First-principles data

- monoclinic Sn2OBr2 (C2/m): mBEEF electron effective mass 0.55 electron masses
- RbCdP (P-6m2): r²SCAN electron effective mass 0.07 electron masses
- trigonal Sc2GaAlN4 (P3m1): PBEsol electron effective mass 0.29 electron masses
- Ca4GeS5 (I4): vdW-DF-cx (remark: doubtful) electron effective mass 0.43 electron masses
- orthorhombic BeHgMgTe3 (Imm2): GAM electron effective mass 0.10 electron masses
- trigonal Sn2PtSe6 (P-31m): LDA electron effective mass 0.33 electron masses
- CsRb2BiF6 (R3): mBEEF electron effective mass 1.65 electron masses
- Cs2Cd2SnTe4 (C2/m): LDA electron effective mass 0.30 electron masses